DFT results

beta-Si3N4 in P63/m, Pt on Si's site, charge +1, spin 1/2, about Cs symmetry, nucleus: Pt with 4 N at 1.84 to 2.00 Å, part of the defect and with the most spin by PBEsol on HSE06 geometries (remark: transition-metal guests' couplings missed their lab check; the orbital term is left out, and may be large) -> anisotropic ¹⁹⁵Pt hyperfine coupling constant b (A∥ = a + 2b) 167 MHz
elemental silicon (Si), Pt–As complex (PtSi–AsSi), charge -1, spin 1, about C3v symmetry, nucleus: Pt with 3 Si at 2.31 Å and 1 As at 2.42 Å, part of the defect and with the most spin by hybrid DFT (HSE06) (remark: transition-metal guests' couplings missed their lab check; the ground state is unsure; sensitive to the k-mesh; the orbital term is left out, and may be large) -> anisotropic ¹⁹⁵Pt hyperfine coupling constant b (A∥ = a + 2b) -143 MHz